Simulation summary

Formula	Symmetry	System	Functional	Result	measured
MgO2Sn	#6	In incorporated on the Mg sublattice (In_Mg) (site 2 of 3), substitution level 1/6	PBEsol+D3(BJ)	M_tot per cell 0.914 μ_B; maximum spin magnetic moment on a single atom 0.329 μ_B	-
GeO4Ti	#65	neutral Ge vacancy (V_Ge), supercell size: 24 atoms	DFT-r2SCAN	M_tot per cell 4 μ_B; maximum spin magnetic moment on a single atom 0.945 μ_B	-
AlN6Sc5(100) slab	#12	20.1 Å thick film	PW91	E_vac − E_CBM 3.31 eV	-
orthorhombic PtSi	Pnma	(010) surface, 7.2 Å film	DFT-r2SCAN	work function Φ 4.94 eV	PtSi (Pnma): work function 5.4 eV (approximate mid-value of reported values)